GaZnNi4Hf2, film with its surfaces parallel to the (10-10) planes, approximately 10 Å thick, with Pd on the outermost Ni sites by HSE06 → calculated E_gap 0.0 eV
Ge2SbSe3 (space group P2_1/m, #11) by TM → calculated E_gap 0.0 eV
plutonium tribromide (PuBr3) (space group Cmcm, #63) by LDA+U → calculated E_gap 2.0 eV
GaZn2PN4(100) surface (space group I-4, #82), 11.1 Å slab by HSE06 → calculated E_gap 1.9 eV
niobium disulphide (NbS2) (space group R-3m, #166), two-dimensional structure, 4 ML by LDA → calculated E_gap 0.0 eV; vs experiment: bulk NbS2 (phase not stated): band gap = 0 eV (a metal, no gap)
lanthanum monoxide (LaO) (space group I-43m, #217), (001) face, 11.1 Å slab by HSE06 → calculated E_gap 0.0 eV; vs experiment: bulk LaO (NaCl type, Fm-3m): band gap = 0 eV (metallic, no gap)
InSbSTe2 (space group Pm, #6) by HSEsol → calculated E_gap 0.6 eV
ZnTlCl3(001) surface (space group C2/m, #12), 19.4 Å slab by HSE06 (remark: doubtful: the cell may not be fully relaxed) → calculated E_gap 5.2 eV